{"compound": "Sc2CoGa2", "space_group": "C2/m, monoclinic", "method": "r²SCAN", "average Bader volume of Sc [Å³]": 11.9, "average Bader volume of Co [Å³]": 18.5, "average Bader volume of Ga [Å³]": 22.3}
{"compound": "Th(SeO3)(SeO4)", "space_group": "P21/c, monoclinic", "method": "r²SCAN", "electron effective mass [m0]": 4.60}
{"compound": "CsBiBe2Cl8", "space_group": "R-3, rhombohedral", "method": "r²SCAN shifted to the HSE06 gap+SOC", "static refractive index n(0)": 1.90, "optical dielectric constant": 3.61, "RI at 589 nm": 1.97, "birefringence Δn at long wavelengths": 0.018, "birefringence (λ = 589 nm)": 0.026, "νd": 15}
{"compound": "barium manganese niobate", "space_group": "P-3m1, trigonal", "method": "r²SCAN+U", "effective mass of holes in the a–b plane [m0]": 1.4, "effective mass of holes in the c direction [m0]": 1.9}